ordered PbS$_{0.25}$Te$_{0.75}$ (C2/m), (100) face, thickness t = 14.5 Å
functional: DFT (PBEsol)
specific surface energy: 0.47 J m-2

SrPd$_{2}$Al (Pmmn), (010) face, thickness t = 13.7 Å
functional: DFT-LDA
work function Φ: 3.95 eV

HfZrTi$_{2}$S$_{8}$ (P2/m)
functional: r2SCAN+D3(BJ)
average bond length from Ti to its 6 closest atoms: 2.442 Å

Ba$_{2}$MoWO$_{6}$ (Fm$\bar{3}$m)
functional: PET-OMat-S (machine-learned potential)
incompressibility: 144 GPa

NiCu4Al2 (R3m), (11-20) surface, 5.3 Å film
functional: HSE06 hybrid DFT
work function Φ: 4.03 eV

CaAg2Ge2 (I4/mmm), (100) surface, 6.4 Å film
functional: r2SCAN meta-GGA
remark: doubtful
DOS near E$_{F}$ (about ±0.2 eV): 0.371 states/eV per atom

Co$_{4}$ZnGa$_{3}$ (R$\bar{3}$m)
functional: r2SCAN meta-GGA
DOS near E$_{F}$ (about ±0.2 eV): 0.301 states/eV per atom
arithmetic mean of the Voigt and Reuss shear moduli: 104.4 GPa
Young's modulus E in the Hill approximation: 266.7 GPa
C11: 357.4 GPa
C12: 131.6 GPa
C13: 109.1 GPa

Zr$_{2}$MoSi$_{2}$ (P4/mbm)
functional: DFT-LDA
DOS near E$_{F}$ (about ±0.4 eV): 0.422 states/eV per atom